The (110) surface of Y2RhPd (Fm-3m) (9.7 Å film) was studied in LDA, where its electronic DOS in a window of about ±0.2 eV centered on the Fermi energy equals 0.562 states/eV per atom.
Within MEAM (force field), CrCo4 (I4/m, tetragonal) (remark: without LO-TO splitting) is found to have a highest optical phonon frequency at Γ of 246 cm^-1.
Within HSE06, a barium dopant on a calcium site (BaCa) in CaNi3Al2 (P6/mmm, hexagonal) (1/6 substitution) is found to have an electronic DOS in a window of about ±0.4 eV centered on the Fermi energy of 0.289 states/eV per atom.
Within WC, ordered MgSe0.8Te0.2(100) (I-4m2, tetragonal) (film thickness 6.4 Å) (remark: doubtful: it includes the strain energy of another functional's geometry) is found to have a surface energy γ of 0.5 J/m².
Within HSE06, Bi8Te3 (R-3m) (remark: doubtful: it includes the strain energy of another functional's geometry) is found to have an E_form of -0.1 eV per atom.
Within r2SCAN+rVV10, Ti2V11 (R-3m, rhombohedral) is found to have an electronic DOS in a window of about ±0.4 eV centered on the Fermi energy of 1.221 states/eV per atom.
Within r2SCAN, V substituting for Nb in Nb3In (Pm-3n) (1 in 24) is found to have an electronic DOS in a window of about ±0.4 eV centered on the Fermi energy of 1.260 states/eV per atom.
The neutral carbon interstitial (C_i) in Ti3Ta2Ge3 (P63/mcm, hexagonal) (supercell of 32 atoms) was studied in r2SCAN, where its electronic DOS in a window of about ±0.4 eV centered on the Fermi energy equals 0.551 states/eV per atom.
Within HSE06, a zinc dopant on a niobium site (ZnNb) in A15 niobium-germanium (1/24 substitution) is found to have a substitution energy E_sub of 0.2 eV.
A neutral missing scandium atom (VSc) in ScHf2Ga9 (P4/mmm, tetragonal) (48-atom supercell, referenced to the pure elements) was studied in MACE-MPA-0 (machine-learned potential), where its formation enthalpy equals 2.1 eV.
Sc2Pd3Sn2(11-20) (R3m, rhombohedral) (film thickness 11.3 Å) was studied in HISS (remark: doubtful: it includes the strain energy of another functional's geometry), where its surface energy γ equals 1.3 J/m².
Mo5Ir4Rh(110) (P4/mmm, tetragonal) (film thickness 7.7 Å) was studied in PET-OMAD-S (machine-learned potential), where its surface energy γ equals 3.1 J/m².
Within PBEsol, Sn substituting for Zr in La2Zr2O7 (Fd-3m) (1 in 8) is found to have a theoretical widest gap in the density of states around E_F of 3.941 eV and a theoretical occupied-unoccupied gap of 3.941 eV.
A sulfur dopant on a carbon site (SC) (site 3 of 3) in TaNb5C6 (R32, rhombohedral) (1/12 substitution) was studied in PBEsol, where its substitution energy E_sub equals 0.6 eV.
Within r2SCAN, a tantalum dopant on a tin site (TaSn) in CZTS (I-42m, tetragonal) (1/4 substitution) is found to have an a-axis length of 5.420 Å, a c of 10.73 Å, a mean dopant–neighbour distance over the 4 closest atoms of 2.338 Å and an atomic volume change ΔΩ/Ω_0 of -0.552 %.
VCu2 (I4/mmm, tetragonal) was studied in PET-OMat-S (machine-learned potential), where its minimum optical phonon frequency ω_min at the Γ point (imaginary modes negative) equals 151.2 cm^-1.